Simulation summary

According to TASK on r2SCAN geometries, molybdenum-doped Ga2O3 in the α (R-3c) phase (Mo on 3.12% of Ga sites, 1.3×10²¹ Mo atoms per cm³) (neutral dopants on a regular lattice, r2SCAN cell of the dopant-free crystal, SOC off) (remark: not checked against measurements) has an atom-projected weight of Mo at the conduction band edge EC of 0.5 % and an Ec(minority spin) − Ec(majority spin) of 0.038 eV.